Simulation summary

Within HSE06, Tl₂PbBr₄ [C2/m] is found to have an average distance from the Tl site to its 7 nearest neighbors of 3.459 angstrom.